{"compound": "CsAg2F5", "space_group": "I41md", "system": "bands: r2scan", "method": "constrained RPA (on r2SCAN's bands without spin)", "Hubbard parameter U of the frontier d bands in the constrained random-phase approximation [eV]": 3.8, "intra-atomic exchange parameter J_cRPA for the frontier d states [eV]": 0.57, "correlation strength U/W of the frontier d bands from constrained RPA": 2.19, "energy cost of moving an electron between two ions divided by the hopping broadening of its orbitals": 2.29}
{"compound": "K2CuF4", "space_group": "Cmce", "method": "constrained RPA (on PBEsol's bands without spin)", "Hubbard parameter U of the frontier d bands in the constrained random-phase approximation [eV]": 2.8, "correlation strength U/W of the frontier d bands from constrained RPA": 5.76, "energy cost of moving an electron between two ions divided by the hopping broadening of its orbitals": 6.16}
{"compound": "CsVOF3", "space_group": "P4bm", "method": "constrained RPA (on PBEsol's bands without spin)", "Hubbard parameter U of the frontier d bands in the constrained random-phase approximation [eV]": 3.9, "correlation strength U/W of the frontier d bands from constrained RPA": 4.89, "energy cost of moving an electron between two ions divided by the hopping broadening of its orbitals": 4.57}
{"compound": "Sr2ScRuO6", "space_group": "C2/m", "method": "constrained RPA (on PBEsol's bands without spin)", "Hubbard parameter U of the frontier d bands in the constrained random-phase approximation [eV]": 2.4, "intra-atomic exchange parameter J_cRPA for the frontier d states [eV]": 0.23, "correlation strength U/W of the frontier d bands from constrained RPA": 1.80, "energy cost of moving an electron between two ions divided by the hopping broadening of its orbitals": 2.45}